{"compound": "otherwise H-terminated Ge(001)-(2×1)", "system": "reaction PH2C(CH3)3(g) → PHC(CH3)3* + H* (dissociative adsorption) at the two atoms of one dimer (bare Ge and bare Ge), 2.56 nm² slab cell", "method": "r²SCAN+rVV10", "TS distance between the P and Ge atoms that become bonded [Å]": 2.33, "TS distance between the H and Ge atoms that become bonded [Å]": 1.99, "d(P–H) at the TS (bond cleaved) [Å]": 1.63, "lower-bound estimate of the transition structure's imaginary frequency [1/cm]": 768}